DFT results

HSE06 gives ordered Ga0.5Al0.5Te (#187) a theoretical band gap of 1.73 eV.

r2SCAN predicts that MgAuO2 (Cmmm) has a theoretical band gap of 0.00 eV.